Calculated properties

crystal  space group  functional  remark  energy of mixing from NaSc3HgSb4 and NaSc3HgAs4 in the P-43m structure [meV/atom]
NaSc3HgSbAs3  R3m, no. 160  vdW-DF-C09  doubtful: it includes the strain energy of another functional's geometry  -0.483